Simulation summary

In the lab, unstrained Si (Fd-3m) shows a longitudinal speed of sound of 9050 m/s (average value), a transverse speed of sound of 5.39 km/s (single crystal) and a Debye temperature of 630 K (approximate, rounded value).
Task: estimate the PBEsol result for 2H-Si (+0.5% strain applied along the [11-20] axis).
Answer: longitudinal speed of sound in a polycrystal 8.644 km/s, transverse speed of sound in a polycrystal 5.107 km/s and elastic Debye temperature 619.7 K

Q: What does r²SCAN give for alpha-Ti [P63/mmc] (-3.6% biaxial strain in the (0001) plane, other dimensions held)?
A: The resistivity times mean free path, ρλ (along c) is 9.781 10⁻¹⁶ Ω m², the energy relative to the unstrained cell is 41.35 meV/atom and the mean in-plane stress, positive in tension is -11.43 GPa.